1. amorphous form of InGaZnO4, In atom (bonded to 6 O; 3.33 Å from the defect) at an O vacancy holding one H (charge +1; as H on metal; the missing O was bonded to 2 In and 1 Ga; nearest metals Ga at 1.9 Å, In at 2.1 Å, In at 2.7 Å, In at 3.5 Å and In at 3.6 Å): LAK on r²SCAN geometries (remark: such values missed their lab check, which had only other elements; a learned potential made the glass) quadrupole coupling C_Q of ¹¹⁵In 140 MHz
2. amorphous In2O3, In atom (bonded to 6 O at 2.07 to 2.28 Å) (the lower in coupling of 2 such), defect-free, quenched sample 2: HSE06 on r²SCAN geometries (remark: such values missed their lab check, which had only other elements; a learned potential made the glass) quadrupole coupling C_Q of ¹¹⁵In -118 MHz
3. amorphous In-Ga-Zn oxide (In:Ga:Zn = 2:1:1), In atom (bonded to 5 O; 3.30 Å from the defect) at interstitial H (charge +1; as a hydroxyl; nearest metals Ga at 2.5 Å, In at 2.7 Å, In at 3.0 Å, In at 3.3 Å and Zn at 3.5 Å): HSE06 on r²SCAN geometries (remark: such values missed their lab check, which had only other elements; a learned potential made the glass) quadrupole coupling C_Q of ¹¹⁵In 240 MHz
4. amorphous oxide with a metal composition of In:Ga:Zn = 2:2:1, In atom (bonded to 5 O and 1 H; to 5 O without the defect; 2.11 Å from the defect) at interstitial H (charge -1; as H on metal; nearest metals Zn at 1.6 Å, In at 2.1 Å, Ga at 2.7 Å, In at 2.8 Å and In at 3.3 Å): LAK on r²SCAN geometries (remark: such values missed their lab check, which had only other elements; a learned potential made the glass; usually not the lowest form at this charge; includes a lasting rearrangement of the glass) quadrupole coupling C_Q of ¹¹⁵In -174 MHz